Computed values

LDA predicts that CaCo2S4 (space group Fd-3m) has an effective mass of electrons of 0.58 m_0.
r2SCAN+rVV10 gives the Pb_Ga defect in Ag2Ga2Se3Te (space group Fmm2) (1 in 8) a ΔE_sub of 1.06 eV.
r²SCAN predicts that a CoRh(11-20) slab (space group R-3m) (9.1 Å film) has an E_vac − E_F of 4.39 eV.
PBEsol predicts that the (110) face of rubidium hexafluoronickelate(IV) (space group Fm-3m) (8.9 Å film) has an avg. NN distance r_NN of 2.033 Å, a film thickness measured between the outermost atomic centers of 8.305 Å and a minimum distance between any two atoms of 1.779 Å.
PBEsol predicts that the (101) surface of L10 PdPt (space group P4/mmm) (6.7 Å film) has an E_vac − E_F of 5.60 eV.
Stillinger-Weber (force field) gives CdZnS2 (space group R3m) a V/N of 22.2 Å³ per atom.
LDA predicts that a free-standing 2D crystal of 3R-MoSSe (space group R3m) (1 layer) (remark: doubtful) has a VBM depth below vacuum of 6.12 eV.
GFN1-xTB (tight binding) predicts that AlGa3In2P6 (space group Cm) has a Voigt–Reuss–Hill shear modulus of 34.52 GPa and an E_VRH of 89.16 GPa.